tetragonal ZrNiCu (I4mm) was studied in DFT (PBEsol) (remark: without LO-TO splitting), where its top optical phonon equals 242 cm⁻¹.
Within DFT-LDA, cubic Sc3InO (Pm-3m) (remark: without LO-TO splitting) is found to have a top optical phonon of 492 cm⁻¹.
Within DFT (r2SCAN), LaIrAl6 (P4/mmm) (remark: without LO-TO splitting) is found to have a top optical phonon of 421 cm⁻¹.
Within DFT (r2SCAN), Co4Ti3Al (Im-3m) (on the lattice of Co4Ti3Fe) (remark: without LO-TO splitting) is found to have a top optical phonon of 337 cm⁻¹.
orthorhombic Cu2SnTe3 (Imm2) ((010) biaxial strain, ε = +3%) was studied in DFT (PBEsol) (remark: without LO-TO splitting), where its top optical phonon equals 176 cm⁻¹.
tetragonal TaAgZnIn (P4mm) (same cell size and shape as ZrAgZnIn) was studied in DFT (PBEsol) (remark: without LO-TO splitting), where its top optical phonon equals 179 cm⁻¹.
orthorhombic TaSi2CGe2 (Imm2) was studied in DFT (r2SCAN) (remark: without LO-TO splitting), where its top optical phonon equals 817 cm⁻¹.
rhombohedral CaCu4As2 (R-3m) (+4.5% shear, axes [0001] and [1-100]) was studied in DFT (PBEsol) (remark: without LO-TO splitting), where its top optical phonon equals 234 cm⁻¹.